Li incorporated on the Ga sublattice paired with Al incorporated on the Ga sublattice in α-GaN (q = -2) was studied in r2SCAN, where its net Bader charge of one nitrogen atom located 1.1 Å from the centre of the defect equals -1.88 e, its ⟨q_Bader⟩ over 2 N atoms at 2.5 Å from the defect centre equals -1.81 e, its ⟨q_Bader⟩ over 2 N atoms at 2.6 Å from the defect centre equals -1.65 e, its ⟨q_Bader⟩ over 4 Ga atoms at 2.7 Å from the defect centre equals 1.60 e, its net Bader charge of one nitrogen atom located 3.3 Å from the centre of the defect equals -1.80 e and its net Bader charge of one nitrogen atom located 3.4 Å from the centre of the defect equals -1.65 e.